Calculated properties

rev-vdW-DF2 run on 4H-SiC (P63mc), started as P63mc finished: relative total energy (P3m1 phase taken as zero) = -826.5 meV atom⁻¹